Computed values

- clean W(110), C atom (bonded to H, C and S, and to W of the surface; one of 2 alike) of intact adsorbed thiophene, θ = 0.88 nm⁻²: r2SCAN ΔSCF on r2SCAN+rVV10 geometries (remark: not checked against measurements; at best metastable, as a reacted form is lower) core-level C 1s binding-energy shift (relative to C bonded to H, C and S in gaseous thiophene, after adding the adsorbate-free surface's work function) -1.69 eV, initial-state part of the C 1s shift (relative to C bonded to H, C and S in gaseous thiophene, after adding the adsorbate-free surface's work function) 1.16 eV, final-state (screening) part of the C 1s shift (relative to C bonded to H, C and S in gaseous thiophene, after adding the adsorbate-free surface's work function) -2.85 eV
- (0001) surface of α-quartz (SiO2) with 9.7 geminal silanol groups per nm², C atom (in C11H25HfN3; bonded to 3 H and N; 3.5 Å above the adsorbate-free surface's top heavy atom) of reacted HfCp(NMe2)3 (turned into C11H25HfN3 (with H2 from the slab, on O)), θ = 0.70 nm⁻²: PBEsol ΔSCF on r2SCAN+rVV10 geometries (remark: not checked against measurements; other products may be lower) C 1s CLS (reference: C bonded to 3 H and 1 N in CpHf(NMe2)3 gas) 1.56 eV
- clean Co(0001), C atom (in C8H10O2Ru; bonded to 2 H, C and Ru; one of 2 alike) of the adsorbed product of the step Ru(dmbd)(CO)3 → Ru(dmbd)(CO)2* + CO* (dmbd = 2,3-dimethylbutadiene), θ = 1.19 nm⁻²: RPBE ΔSCF on r2SCAN+rVV10 geometries (remark: not checked against measurements; the product may have lower forms) core-level C 1s binding-energy shift (relative to C bonded to 2 H, C and Ru in gaseous Ru(dmbd)(CO)3, after adding the adsorbate-free surface's work function) -1.50 eV
- non-crystalline Si3N4 functionalized with NH2 at 4.3 groups/nm² and NH at 4.3 groups/nm², C atom (bonded to H and 2 C; one of 3 alike) of intact adsorbed pyridine, θ = 0.86 nm⁻²: HSE06 ΔSCF on r2SCAN+rVV10 geometries (remark: not checked against measurements; one small patch, and a learned potential made the glass; the surface is metastable, as it has a lower form; less sure, as electrons probably drifted into a level that the hole pulls down) core-level C 1s binding-energy shift (relative to C bonded to H and 2 C in gaseous pyridine, 1.39 and 1.39 Å from its heavy neighbours) -0.85 eV
- hydroxylated monoclinic HfO2 (-111) facet with 2.3 terminal OH and 2.3 μ-OH groups per nm², C atom (bonded to 3 H and C) of intact adsorbed BuSH, θ = 0.76 nm⁻²: PBEsol ΔSCF on r2SCAN+rVV10 geometries (remark: not checked against measurements) core-level C 1s binding-energy shift (relative to C bonded to 3 H and C in gaseous BuSH) -1.10 eV
- pristine surface of amorphous InGaZnO4, C atom (bonded to 3 H and Al; C-Al 1.95 Å) of intact adsorbed AlMe3, θ = 0.86 nm⁻²: r2SCAN ΔSCF on r2SCAN+rVV10 geometries (remark: not checked against measurements; one small patch, and a learned potential made the glass; at best metastable, as a reacted form is lower) ΔBE(C 1s) vs. C bonded to 3 H and Al in AlMe3(g) -0.51 eV, initial-state contribution to the C 1s core-level shift relative to C bonded to 3 H and Al in gas-phase AlMe3 0.39 eV, final-state (screening) part of the C 1s shift (relative to C bonded to 3 H and Al in gaseous AlMe3) -0.90 eV
- clean (0001) face of Al2O3 in the alpha phase, C atom (bonded to 3 H and C) of intact adsorbed EtSH, θ = 0.73 nm⁻²: r2SCAN ΔSCF on r2SCAN+rVV10 geometries (remark: not checked against measurements) C 1s core-electron binding energy shift (ΔCEBE) from C bonded to 3 H and C in an isolated EtSH molecule -0.34 eV, initial-state part of the C 1s shift (relative to C bonded to 3 H and C in gaseous EtSH) 0.59 eV, final-state (screening) part of the C 1s shift (relative to C bonded to 3 H and C in gaseous EtSH) -0.93 eV
- (2×1)-reconstructed Si(100) surface with each dimer atom capped by one H, C atom (in C3CoNO4; bonded to O and Co; one of 3 alike) of reacted Co(CO)3(NO) (inserted into a surface Si-Si bond), θ = 0.85 nm⁻²: r2SCAN ΔSCF on r2SCAN+rVV10 geometries (remark: not checked against measurements; other products may be lower; less sure, as electrons probably drifted into a level that the hole pulls down) C 1s core-level shift with respect to the C atom bound to O and Co in gaseous Co(CO)3(NO) -2.34 eV, final-state (screening) part of the C 1s shift (relative to C bonded to O and Co in gaseous Co(CO)3(NO)) -2.02 eV
- clean Ru(0001), C atom (bonded to 2 H, O and C; one of 4 alike) of intact adsorbed Si(OEt)4, θ = 0.99 nm⁻²: r2SCAN ΔSCF on r2SCAN+rVV10 geometries (remark: not checked against measurements; the hole is probably overscreened in this small cell) core-level C 1s binding-energy shift (relative to C bonded to 2 H, O and C in gaseous Si(OEt)4, after adding the adsorbate-free surface's work function) -0.09 eV, final-state (screening) part of the C 1s shift (relative to C bonded to 2 H, O and C in gaseous Si(OEt)4, after adding the adsorbate-free surface's work function) -2.36 eV
- pristine RuAl(110), C atom (bonded to 3 C and Ru; one of 2 alike) of intact adsorbed tricarbonyl(2,3-dimethylbutadiene)ruthenium, θ = 1.00 nm⁻²: PBEsol ΔSCF on r2SCAN+rVV10 geometries (remark: not checked against measurements; at best metastable, as a reacted form is lower; a charge-transfer final state, so the main line may lie higher) core-level C 1s binding-energy shift (relative to C bonded to 3 C and Ru in gaseous Ru(dmbd)(CO)3, after adding the adsorbate-free surface's work function) -1.58 eV
- bare Ir(111), C atom (bonded to O and Co, and to Ir of the surface) of intact adsorbed CoCp(CO)2, coverage 0.98 per nm²: r2SCAN ΔSCF on r2SCAN+rVV10 geometries (remark: not checked against measurements; partly dissociated, with a bond stretched by over 18%; at best metastable, as a reacted form is lower) ΔBE(C 1s) vs. C bonded to O and Co in CpCo(CO)2(g), adsorbate-free work function added -1.43 eV, initial-state part of the C 1s shift (relative to C bonded to O and Co in gaseous CoCp(CO)2, after adding the adsorbate-free surface's work function) 1.43 eV, final-state (screening) part of the C 1s shift (relative to C bonded to O and Co in gaseous CoCp(CO)2, after adding the adsorbate-free surface's work function) -2.86 eV
- hydroxylated (111) surface of MgO with a bridging OH coverage of 13.1 nm⁻², C atom (in C2F3O2; bonded to 2 O and C) of the adsorbed product of the step OH* + CF3COOH → O2CCF3* + H2O, θ = 1.09 nm⁻²: PBEsol ΔSCF on r2SCAN+rVV10 geometries (remark: not checked against measurements; the product may have lower forms; less sure, as electrons probably drifted into a level that the hole pulls down) C 1s core-level shift with respect to C bound to 2 O and another C in gaseous CF3COOH -4.51 eV
- Mo(110), with half a layer of O in threefold hollows (2×1), C atom (in CH3AlCl; bonded to 3 H and Al) of reacted AlMe2Cl (split into CH3AlCl (on Mo and O) and CH3 (on Mo)), coverage 0.89 per nm²: RPBE ΔSCF on r2SCAN+rVV10 geometries (remark: not checked against measurements; other products may be lower; the hole is probably overscreened in this small cell) C 1s core-level shift (CLS) referenced to C coordinated by 3 H and Al in the free AlMe2Cl molecule, aligned to the vacuum level by adding the adsorbate-free surface's work function -0.80 eV
- clean Rh(111), C atom (bonded to 3 F, and to Rh of the surface) of intact adsorbed CF3, θ = 1.01 nm⁻²: r2SCAN ΔSCF on r2SCAN+rVV10 geometries (remark: not checked against measurements) XPS chemical shift of C 1s vs. C bonded to 4 H in CH4(g) (adsorbate-free surface work function added) 3.53 eV, carbon 1s chemical shift (initial-state part, relative to carbon bonded to 4 H in CH4 vapour, after adding the work function of the surface without adsorbates) 6.98 eV, core-hole screening part of ΔEB(C 1s) relative to C coordinated by 4 H in CH4(g), with the adsorbate-free work function Φ added -3.45 eV
- SiO2 on the polar faces of 4H-SiC (model 3), C atom (bonded to 1 O at 1.48 Å and 3 Si at 1.89 to 1.91 Å; 3.2 Å from the defect's centre; 0.8 Å into the 4H-SiC from the interface at the C face (000-1) of 4H-SiC) at a C dangling bond (backed by three Si) with added F (charge 0; at the interface at the C face (000-1) of 4H-SiC) in a stack: r2SCAN ΔSCF on HSE06 geometries (remark: atoms' shifts narrowly missed their lab check; one small model of the interface) ΔEB(C 1s) relative to the mean EB inside the 4H-SiC without the defect 1.70 eV
- bare TiN(100), C atom (in C3H7Cl2Si; bonded to 2 H and 2 C) of reacted Si(nPr)Cl3 (split into C3H7Cl2Si (on Ti) and Cl (on Ti)), coverage 0.86 per nm²: PBEsol ΔSCF on r2SCAN+rVV10 geometries (remark: not checked against measurements; other products may be lower; the hole is probably overscreened in this small cell; a charge-transfer final state, so the main line may lie higher) core-level C 1s binding-energy shift (relative to C bonded to 2 H and 2 C in gaseous Si(nPr)Cl3, after adding the adsorbate-free surface's work function) -2.50 eV